When CrGa2Te4 (P-3m1) is calculated with r2SCAN+rVV10+SOC, the net magnetic moment μ is 0.54 μB per atom.
We ran r2SCAN+rVV10 on AgNi2AlO4 (I-42m) and found that its net magnetic moment μ is 0.50 μB per atom.
When VMn3Sn2C2 (P3m1, trigonal) (on the lattice of VMn3Ga2C2) is calculated with DFT-PBEsol (remark: doubtful), the net magnetic moment μ is 0.26 μB per atom.
We ran WC on CrAu3 (Pm-3m, cubic) (remark: not the ground state) and found that its net magnetic moment μ is 0.00 μB per atom.
When full-Heusler MnRu2Sb is calculated with r2SCAN+rVV10, the net magnetic moment μ is 1.02 μB per atom.
We ran HISS on antiperovskite Fe3ZnC and found that its net magnetic moment μ is 1.70 μB per atom.
When MnPd2Pb (Fm-3m, cubic) (+2.4% biaxial strain in the (001) plane, other dimensions held) is calculated with DFT (LDA), the net magnetic moment μ is 1.08 μB per atom.
When triiron silicide (I4/mmm, tetragonal) is calculated with DFT (LDA), the net magnetic moment μ is 1.03 μB per atom. When Fe3Si (DO3, Fm-3m) is measured, the saturation moment per atom is 1.2 μB (extrapolated to 0 K).
We ran r2SCAN+rVV10 on VClBr3 (Pmn21, orthorhombic) (at 4 GPa) and found that its net magnetic moment μ is 0.20 μB per atom.
When TiVMo2O6 (R3, rhombohedral) (+2.4% biaxial strain in the (0001) plane) is calculated with GAM, the net magnetic moment μ is 0.52 μB per atom.
When FeIr3Rh (Cm) is calculated with DFT-r2SCAN (remark: not the ground state), the net magnetic moment μ is 0.75 μB per atom.
We ran r2SCAN+rVV10 on Zn2Co2N (P4/mmm, tetragonal) and found that its net magnetic moment μ is 0.35 μB per atom.
When W2CoIr3 (R-3m) is calculated with PBEsol+SOC (remark: not the ground state), the net magnetic moment μ is 0.18 μB per atom.
When FeIr3 (R-3m) is calculated with DFT-PBEsol (remark: doubtful: two programs disagree under PBEsol), the net magnetic moment μ is 0.23 μB per atom.
When ScFeO3 (Amm2, orthorhombic) is calculated with DFT-r2SCAN (remark: not the ground state), the net magnetic moment μ is 1.00 μB per atom.
When Cu4MnSe4 (I-42m, tetragonal) is calculated with N12, the net magnetic moment μ is 0.33 μB per atom.
When L21 MnFe2Ga (Fm-3m, cubic) is calculated with LAK (remark: not the ground state), the net magnetic moment μ is 2.25 μB per atom.
When ZrMoSi6 (P4/mmm) is calculated with DFT (LDA), the net magnetic moment μ is 0.00 μB per atom.
When Fe7Al2 (P-3m1, trigonal) is calculated with DFT (LDA), the net magnetic moment μ is 1.39 μB per atom.
We ran DFT (LDA) on V3GaO8 (Cm) (-1.2% uniaxial strain along [010]) and found that its net magnetic moment μ is 0.17 μB per atom.
When Mn5As (Cmmm, orthorhombic) is calculated with DFT-PBEsol (remark: doubtful), the net magnetic moment μ is 0.47 μB per atom.
We ran DFT-HSE06 on Rb2MnSnS4 (I-42m, tetragonal) and found that its net magnetic moment μ is 0.00 μB per atom.
When Ti2Ge2O7 (C2/m) is calculated with AM05, the net magnetic moment μ is 0.03 μB per atom.
We ran TM on K2MoBr6 (R-3, rhombohedral) and found that its net magnetic moment μ is 0.22 μB per atom.